- CH2CCHC(CH2)OH adsorbed on the Mo(111) surface: rev-vdW-DF2 shortest C–Mo bond length between adsorbate and surface 2.21 Å, shortest O–Mo bond length between adsorbate and surface 2.35 Å, longest intra-adsorbate C-C bond length 1.46 Å, d(C–O) in the adsorbate 1.38 Å